{"compound": "tetragonal lead titanate", "system": "Sb on the Ti site (Sb(Ti)), biaxial ε_∥ = +2% on (001), doping level 1/8", "method": "DFT-r2SCAN", "remark": "doubtful", "total spin magnetic moment of the cell [μB]": 0.000, "maximum local spin moment [μB]": 0.000}
{"compound": "Ba3In2O5F2", "space_group": "I4/mmm, tetragonal", "system": "Pb on the In site (Pb(In)), 1 out of 4", "method": "DFT-PBEsol", "remark": "doubtful", "total spin magnetic moment of the cell [μB]": 0.123, "maximum local spin moment [μB]": 0.015}
{"compound": "titanium dioxide", "space_group": "C2, monoclinic", "system": "Al on the Ti site (Al(Ti)) (site 4 of 4), x_Al = 25%", "method": "DFT-r2SCAN", "total spin magnetic moment of the cell [μB]": 1, "maximum local spin moment [μB]": 0.419}
{"compound": "MgZnO2", "space_group": "R-3m, rhombohedral", "system": "neutral vacancy on the Mg sublattice (V(Mg)), +2.4% biaxial strain in the (0001) plane (cubic {111}), 28-atom supercell", "method": "DFT-PBEsol", "total spin magnetic moment of the cell [μB]": 2, "maximum local spin moment [μB]": 0.173}
{"compound": "BST50", "space_group": "I4mm, tetragonal", "system": "vanadium on the Ti site, 1 out of 6", "method": "DFT-PBEsol", "remark": "doubtful: the moment doesn't fit the electron count, so bands are partly filled on this k-mesh", "total spin magnetic moment of the cell [μB]": 0.787, "maximum local spin moment [μB]": 0.553}
{"compound": "Ag3Cu5O4", "space_group": "P2/m, monoclinic", "system": "neutral vacancy on the Ag sublattice (V(Ag)) (site 2 of 3), 24-atom host supercell", "method": "DFT-PBE", "remark": "doubtful", "total spin magnetic moment of the cell [μB]": 0.336, "maximum local spin moment [μB]": 0.027}
{"compound": "IGZO", "space_group": "R3m, rhombohedral", "system": "neutral vacancy on the In sublattice (V(In)), 28-atom host supercell", "method": "DFT (LDA)", "total spin magnetic moment of the cell [μB]": 3, "maximum local spin moment [μB]": 0.512}
{"compound": "double perovskite strontium nickel molybdate", "space_group": "I4/m, tetragonal", "system": "Fe on the Ni site (Fe(Ni)), 1 out of 4", "method": "DFT-r2SCAN", "remark": "doubtful: the run may have ended in a false, metastable or unconverged electronic or spin state", "total spin magnetic moment of the cell [μB]": 6, "maximum local spin moment [μB]": 1.663}
{"compound": "Li2VO2", "space_group": "C2/m, monoclinic", "system": "neutral Li on the vanadium site (Li(V)), 30-atom host supercell", "method": "DFT-PBEsol", "remark": "doubtful: the moment doesn't fit the electron count, so bands are partly filled on this k-mesh", "total spin magnetic moment of the cell [μB]": 2.516, "maximum local spin moment [μB]": 2.213}
{"compound": "Zn3Al2S6", "space_group": "R3", "system": "Ga substituting for Zn, 1 in 9", "method": "DFT-PBEsol", "remark": "doubtful: the moment doesn't fit the electron count, so bands are partly filled on this k-mesh", "total spin magnetic moment of the cell [μB]": 0.828, "maximum local spin moment [μB]": 0.228}
{"compound": "Si2SnGeO8", "space_group": "Cmm2, orthorhombic", "system": "neutral vacancy on the Si sublattice (V(Si)) (site 1 of 2), 24-atom host supercell", "method": "DFT-r2SCAN", "total spin magnetic moment of the cell [μB]": 3.998, "maximum local spin moment [μB]": 0.581}
{"compound": "GaAlP2", "space_group": "P-4m2, tetragonal", "system": "neutral vacancy on the P sublattice (V(P)), 32-atom host supercell", "method": "DFT-PBE", "remark": "doubtful", "total spin magnetic moment of the cell [μB]": 0.473, "maximum local spin moment [μB]": 0.041}
{"compound": "Hf2ZrS6", "space_group": "P-3m1, trigonal", "system": "Cl on the S site (Cl(S)) (site 2 of 3), 1 out of 24", "method": "PBE+D3(BJ)", "remark": "doubtful", "total spin magnetic moment of the cell [μB]": 0.224, "maximum local spin moment [μB]": 0.033}
{"compound": "Ga4SbAs3", "space_group": "P3m1, trigonal", "system": "neutral vacancy on the Sb sublattice (V(Sb)), 32-atom host supercell", "method": "r2SCAN+rVV10", "remark": "doubtful", "total spin magnetic moment of the cell [μB]": 0.425, "maximum local spin moment [μB]": 0.050}
{"compound": "Ga3AlN2P2", "space_group": "P3m1, trigonal", "system": "C on the N site (C(N)) (next to 3 Al and 1 Ga), 1 out of 8", "method": "DFT-PBEsol", "remark": "doubtful", "total spin magnetic moment of the cell [μB]": 0.153, "maximum local spin moment [μB]": 0.022}
{"compound": "Fe2Co4InAl", "space_group": "R-3m", "system": "Cr substituting for Fe, 12.5% Cr", "method": "DFT-PBEsol", "total spin magnetic moment of the cell [μB]": 38.15, "maximum local spin moment [μB]": 2.738}
{"compound": "In2B3N5", "space_group": "Imm2", "system": "C substituting for N (site 1 of 3), 10% C", "method": "DFT-r2SCAN", "remark": "doubtful: the moment doesn't fit the electron count, so bands are partly filled on this k-mesh", "total spin magnetic moment of the cell [μB]": 0.670, "maximum local spin moment [μB]": 0.135}
{"compound": "Na3In2CoO6", "space_group": "C2/m, monoclinic", "system": "N on the O site (N(O)) (6-fold site), x_N = 16.7%", "method": "PBEsol+U", "total spin magnetic moment of the cell [μB]": 3, "maximum local spin moment [μB]": 2.474}
{"compound": "FeTeSe", "space_group": "Pmn21, orthorhombic", "system": "Mn on the Fe site (Mn(Fe)), x_Mn = 25%", "method": "DFT-PBEsol", "total spin magnetic moment of the cell [μB]": 1, "maximum local spin moment [μB]": 1.484}
{"compound": "SnGe3Si2N8", "space_group": "Pm, monoclinic", "system": "neutral vacancy on the Si sublattice (V(Si)) (site 1 of 2), 28-atom host supercell", "method": "AM05", "remark": "doubtful: the moment doesn't fit the electron count, so bands are partly filled on this k-mesh", "total spin magnetic moment of the cell [μB]": 2.416, "maximum local spin moment [μB]": 0.580}
{"compound": "indium(I) chloride", "space_group": "Cmcm, orthorhombic", "system": "Cd on the In site (Cd(In)), x_Cd = 12.5%", "method": "rVV10", "remark": "doubtful: the moment doesn't fit the electron count, so bands are partly filled on this k-mesh", "total spin magnetic moment of the cell [μB]": 0.833, "maximum local spin moment [μB]": 0.177}
{"compound": "Al3AsSb2", "space_group": "P3m1, trigonal", "system": "Se on the Sb site (Se(Sb)) (site 3 of 4), 1 out of 12", "method": "PBE+D3(BJ)", "remark": "doubtful", "total spin magnetic moment of the cell [μB]": 0.000, "maximum local spin moment [μB]": 0.000}
{"compound": "kyanite (Al2SiO5)", "system": "Ge on the Al site (Ge(Al)) (site 3 of 4), 1 out of 8", "method": "DFT-PBEsol", "remark": "doubtful", "total spin magnetic moment of the cell [μB]": 0.500, "maximum local spin moment [μB]": 0.184}
{"compound": "YSc4N5", "space_group": "C2/m, monoclinic", "system": "neutral vacancy on the Sc sublattice (V(Sc)) (site 2 of 2), 30-atom host supercell", "method": "DFT-PBE", "remark": "doubtful: the moment doesn't fit the electron count, so bands are partly filled on this k-mesh", "total spin magnetic moment of the cell [μB]": 1.142, "maximum local spin moment [μB]": 0.154}
{"compound": "In3GaSe3S", "space_group": "P3m1, trigonal", "system": "Sn on the Ga site (Sn(Ga)), (0001) biaxial strain ε_∥ = -1.6% (ordered-cell indexing), 1 of 4 sublattice sites", "method": "PBEsol+D3(BJ)", "remark": "doubtful: the moment doesn't fit the electron count, so bands are partly filled on this k-mesh", "total spin magnetic moment of the cell [μB]": 0.555, "maximum local spin moment [μB]": 0.115}
{"compound": "TiSiN2O", "space_group": "Cc, monoclinic", "system": "neutral vacancy on the N sublattice (V(N)) (next to 2 Si and 1 Ti), 30-atom host supercell", "method": "vdW-DF-C09", "total spin magnetic moment of the cell [μB]": 1, "maximum local spin moment [μB]": 0.429}
{"compound": "HfZr3O8", "space_group": "P-42m, tetragonal", "system": "neutral vacancy on the Zr sublattice (V(Zr)) (site 1 of 2), 24-atom host supercell", "method": "DFT (LDA)", "total spin magnetic moment of the cell [μB]": 4, "maximum local spin moment [μB]": 0.652}
{"compound": "MgMnZn2Cl8", "system": "Cu substituting for Zn in a sheet, 1 in 6", "method": "r2SCAN+rVV10", "remark": "doubtful: the moment doesn't fit the electron count, so bands are partly filled on this k-mesh", "total spin magnetic moment of the cell [μB]": 15.88, "maximum local spin moment [μB]": 4.416}
{"compound": "Hf3Si3N8", "space_group": "R3", "system": "neutral Hf vacancy, 28-atom cell", "method": "DFT (LDA)", "total spin magnetic moment of the cell [μB]": 2, "maximum local spin moment [μB]": 0.520}
{"compound": "GeSi2N4", "space_group": "P21/m", "system": "In substituting for Ge, 1 in 4", "method": "DFT-PBEsol", "remark": "doubtful: the moment doesn't fit the electron count, so bands are partly filled on this k-mesh", "total spin magnetic moment of the cell [μB]": 0.689, "maximum local spin moment [μB]": 0.136}
{"compound": "SnSi7", "space_group": "R3m, rhombohedral", "system": "In on the Sn site (In(Sn)), 1 out of 4", "method": "DFT-PBE", "remark": "doubtful: the moment doesn't fit the electron count, so bands are partly filled on this k-mesh", "total spin magnetic moment of the cell [μB]": 0.555, "maximum local spin moment [μB]": 0.045}
{"compound": "SnSiO4", "space_group": "I-4, tetragonal", "system": "F on the O site (F(O)), x_F = 12.5%", "method": "DFT-PBE", "remark": "doubtful", "total spin magnetic moment of the cell [μB]": 0.000, "maximum local spin moment [μB]": 0.000}